Calculated properties

compound, system, functional, remark, avg. tail tilt vs. surface normal [degrees]
pristine (001) facet of monoclinic-phase WO3, "ordered monolayer of the thiol C6H6S (R-SH → RS* + H*, R = phenyl, H* on a surface anion), 3.69 molecules per nm², 2 per cell", rev-vdW-DF2, "this kind of calculation missed its lab check; such tilts were far too large; protons moved, so the layer isn't quite the equation's product", 41
H-terminated Si(100)-(2×1) (one H per dimer atom), "ordered monolayer of the alkene C13H24 (Si-H* + R-CH=CH2 → Si-CH2CH2R*, R = undec-10-enyl), 3.38 molecules per nm², 2 per cell", rev-vdW-DF2, this kind of calculation missed its lab check; such tilts were far too large, 57
"α-Al2O3 (surface orientation (0001), no adsorbates)", "ordered monolayer of the amine C12H27N (R-NH2 → RNH2*, R = dodecyl), 3.41 molecules per nm², 2 per cell", rev-vdW-DF2, this kind of calculation missed its lab check; such tilts were far too large, 54
pristine (001) facet of monoclinic-phase HfO2, "ordered monolayer of the phosphonic acid C12H27O3P (R-PO(OH)2 → RPO3H* + H*, R = dodecyl, H* on a surface anion), 2.53 molecules per nm², 2 per cell", rev-vdW-DF2, "this kind of calculation missed its lab check; such tilts were far too large; protons moved, so the layer isn't quite the equation's product; includes a rearrangement of the surface", 62.5
Mo(110) (clean surface), "ordered monolayer of the amine C8H19N (R-NH2 → RNH2*, R = octyl), 4.09 molecules per nm², 2 per cell", rev-vdW-DF2, this kind of calculation missed its lab check; such tilts were far too large, 47
bare Co(0001), "ordered monolayer of the thiol C11H24OS (R-SH → RS* + ½ H2, R = 11-hydroxyundecyl), 5.44 molecules per nm², 2 per cell", rev-vdW-DF2, this kind of calculation missed its lab check; such tilts were far too large, 23.5
Ru(0001) (clean surface), "ordered monolayer of the thiol C7H8S (R-SH → RS* + ½ H2, R = benzyl), 4.54 molecules per nm², 2 per cell", rev-vdW-DF2, this kind of calculation missed its lab check; such tilts were far too large, 34.5
pristine (-111) facet of monoclinic-phase ZrO2, "ordered monolayer of the carboxylic acid C5H10O2 (R-COOH → RCOO* + H*, R = butyl, H* on a surface anion), 4.51 molecules per nm², 2 per cell", rev-vdW-DF2, this kind of calculation missed its lab check; such tilts were far too large, 24
W(110) (clean surface), "ordered monolayer of the phosphonic acid C12H11O3P (R-PO(OH)2 → RPO3H* + ½ H2, R = biphenyl-4-yl), 4.04 molecules per nm², 2 per cell", rev-vdW-DF2, this kind of calculation missed its lab check; such tilts were far too large, 14
hydroxylated α-quartz SiO2(0001) (9.7 geminal silanols/nm²), "ordered monolayer of the aminosilane C22H49NSi (O-H* + R-SiMe2(NMe2) → O-SiMe2R* + HNMe2, R = octadecyl), 1.95 molecules per nm², 2 per cell", rev-vdW-DF2, this kind of calculation missed its lab check; such tilts were far too large, 69.5
Ta(110) (clean surface), "ordered monolayer of the phosphonic acid C8H19O3P (R-PO(OH)2 → RPO3H* + ½ H2, R = octyl), 5.21 molecules per nm², 2 per cell", rev-vdW-DF2, this kind of calculation missed its lab check; such tilts were far too large, 24
Cu(111) (clean surface), "ordered monolayer of the amine C4H11N (R-NH2 → RNH2*, R = butyl), 5.21 molecules per nm², 2 per cell", rev-vdW-DF2, this kind of calculation missed its lab check; such tilts were far too large; not every molecule is bonded to the surface, 9.5